| Compound | Symmetry | System | Theory | Result | expt. |
|---|---|---|---|---|---|
| CoF₃ | #140 | - | r2SCAN+U | volumetric mass density 3.49 g/cm^3; formation energy ΔEcp relative to the most competing phases 18 meV/atom | CoF3 (hexagonal, R-3c): density 3.88 g/cm³ |
| BaLaTaO₅ | #19 | no spin | r²SCAN | volumetric mass density 7.31 g/cm^3; energy of cohesion 6.92 eV per atom | - |
| IrAsS₃ | #186 | - | r2SCAN+rVV10 | mean atomic volume 18.3 A^3/atom | - |
| FeCoAl₄ | #123 | no spin | r²SCAN | volumetric mass density 4.93 g/cm^3; energy of cohesion 4.26 eV per atom; density of states at the Fermi energy 0.44 per eV per atom | - |
| CuAu-I-type MnRh | - | - | GGA-PBEsol | largest atomic magnetic moment 2.79 Bohr magnetons; magnetic polarization J 0.00 T; magnitude of the spin polarization at the Fermi level 0.00 %; E(lowest non-FM order) − E(FM) -299 meV per magnetic atom | ordered moment 2.3 μB (tetragonal CuAu (L1_0) type, for Mn, 77 K, neutron diffraction) |
| Fe₆CoPt | #200 | - | r²SCAN | G-modulus 93 GPa; E-modulus 240 GPa | - |
| Li₂B₃ON₃ | #25 | - | r²SCAN | mean atomic volume 6.3 A^3/atom | - |
| YPdRuO5 | P21/c | - | r²SCAN | magnetic moment per atom 0.00 μB per atom | - |